{"compound": "NiCu2In", "space_group": "P4/mmm", "system": "neutral Ni-on-Cu antisite, 32-atom cell, from the pure elements", "method": "MACE-MPA-0 (machine-learned potential)", "defect formation energy [eV]": -0.09}
{"compound": "magnesium cadmium zinc telluride (MgCdZn2Te4)", "space_group": "I-4", "system": "neutral Cd_Zn (site 1 of 2), relative to the pure elements, supercell of 40 atoms", "method": "PET-MAD-S 1.6+D3(BJ) (machine-learned potential)", "defect formation energy [eV]": 0.06}
{"compound": "HfNiAl", "space_group": "P-62m", "system": "neutral Hf vacancy, 27-atom cell, from the pure elements", "method": "DFT-PBEsol", "defect formation energy [eV]": 3.36}
{"compound": "Al2In4P3As3", "space_group": "Pmm2", "system": "neutral As_In (site 3 of 4), relative to the pure elements, supercell of 24 atoms", "method": "PET-OMat-S (machine-learned potential)", "defect formation energy [eV]": 1.47}
{"compound": "ScCo2", "space_group": "Fd-3m", "system": "neutral Co vacancy, 24-atom cell, Sc-rich", "method": "BEEF-vdW", "defect formation energy [eV]": 1.42}
{"compound": "intermetallic MoFeRh14", "space_group": "P4/mmm", "system": "neutral Fe_Rh (site 4 of 5), relative to the pure elements, supercell of 32 atoms", "method": "DFT-PBEsol", "defect formation energy [eV]": 0.24}
{"compound": "barium titanium nickel arsenide (BaTiNiAs2)", "space_group": "I-4m2", "system": "neutral V_As, relative to the pure elements, supercell of 25 atoms", "method": "DFT-HSE06", "remark": "doubtful: it includes the strain energy of another functional's geometry", "defect formation energy [eV]": 4.09}
{"compound": "Gd2Si2O7", "space_group": "P21/c", "system": "neutral O vacancy (site 3 of 4), 44-atom cell, from the pure elements", "method": "DFT-HSE06", "remark": "doubtful: it includes the strain energy of another functional's geometry", "defect formation energy [eV]": 6.15}
{"compound": "scandium silicide (Sc4Si3)", "space_group": "I-43d", "system": "neutral V_Si, supercell size: 28 atoms, chemical potential limit: Si-rich", "method": "DFT-PBEsol", "defect formation energy [eV]": 2.56}
{"compound": "intermetallic AuCuInSn3", "space_group": "P3m1", "system": "neutral V_Cu (next to 2 In and 6 Sn), relative to the pure elements, supercell of 36 atoms", "method": "DFT-HSE06", "remark": "doubtful: it includes the strain energy of another functional's geometry", "defect formation energy [eV]": 0.24}
{"compound": "BaGeAs2O8", "space_group": "C2/m", "system": "neutral O vacancy (site 1 of 3), 36-atom cell, from the pure elements", "method": "r²SCAN+rVV10", "defect formation energy [eV]": 2.57}
{"compound": "intermetallic Y2VIr3", "space_group": "R-3m", "system": "neutral v_Y, relative to the pure elements, supercell of 24 atoms", "method": "r²SCAN+SOC", "defect formation energy [eV]": 3.39}
{"compound": "InAlPAs", "space_group": "R3m", "system": "neutral Al-on-P antisite (next to 1 Al and 3 In), 32-atom cell, from the pure elements", "method": "DFT-r2SCAN", "remark": "doubtful", "defect formation energy [eV]": 3.18}
{"compound": "intermetallic Nb12PtSn3", "space_group": "Pmmm", "system": "neutral V_Nb (site 1 of 5), relative to the pure elements, supercell of 32 atoms", "method": "PET-OMAD-S (machine-learned potential)", "defect formation energy [eV]": 2.32}
{"compound": "Sn5S6Se4", "space_group": "P-3m1", "system": "neutral S_i, relative to the pure elements, supercell of 45 atoms", "method": "r²SCAN+D3(BJ)", "defect formation energy [eV]": 1.07}
{"compound": "indium gallium aluminum arsenide (In2GaAlAs4)", "space_group": "I-42m", "system": "neutral In_i, relative to the pure elements, supercell of 40 atoms", "method": "DFT-HSE06", "remark": "doubtful: it includes the strain energy of another functional's geometry", "defect formation energy [eV]": 2.89}
{"compound": "sodium gold lead telluride (NaAuPbTe2)", "space_group": "P-1", "system": "neutral Pb_i, relative to the pure elements, supercell of 30 atoms", "method": "r²SCAN+SOC", "remark": "doubtful: it includes the strain energy of another functional's geometry", "defect formation energy [eV]": 1.45}
{"compound": "NaH3O2", "space_group": "Pbca", "system": "neutral V_O (3-fold site), relative to the pure elements, supercell of 48 atoms", "method": "rVV10", "defect formation energy [eV]": 3.73}
{"compound": "Hf6GaBi2", "space_group": "P-62m", "system": "neutral Hf-on-Bi antisite, 27-atom cell, from the pure elements", "method": "DFT-HSE06", "remark": "doubtful: it includes the strain energy of another functional's geometry", "defect formation energy [eV]": 2.83}
{"compound": "titanium iridium boride (Ti2Ir6B)", "space_group": "P4/mmm", "system": "neutral V_Ir (13-fold site), relative to the pure elements, supercell of 36 atoms", "method": "DFT-PBEsol", "defect formation energy [eV]": 1.29}
{"compound": "lanthanum copper gallium germanide (La2Cu3Ga4Ge)", "space_group": "P-4m2", "system": "neutral Ge_Cu (4-fold site), relative to the pure elements, supercell of 40 atoms", "method": "rMS-RPBEl", "remark": "doubtful: it includes the strain energy of another functional's geometry", "defect formation energy [eV]": -0.18}
{"compound": "Hg3Se2Te", "space_group": "Pmm2", "system": "neutral V_Se (site 1 of 3), relative to the pure elements, supercell of 24 atoms", "method": "DFT-r2SCAN", "defect formation energy [eV]": 1.77}
{"compound": "intermetallic Pd3NiSn6", "space_group": "P2_1/c", "system": "neutral V_Sn (next to 1 Ni, 4 Pd and 4 Sn), relative to the pure elements, supercell of 40 atoms", "method": "SevenNet-l3i5 (machine-learned potential)", "defect formation energy [eV]": 1.17}
{"compound": "intermetallic Mo4Co3", "space_group": "Cmmm", "system": "neutral Co_Mo (14-fold site), supercell size: 28 atoms, chemical potential limit: Co-rich", "method": "DFT-r2SCAN", "defect formation energy [eV]": -0.04}